{"formula": "Mo2Ni3P", "sg": "P6_3/mmc", "case": "metal: Zn, role: anode", "xc": "DFT (r2SCAN)", "mean voltage with Zn down to 0.05 V [V]": 0.08, "capacity for Zn down to 0.05 V [mAh/g]": 2620, "change of volume with Zn down to 0.05 V [%]": 382}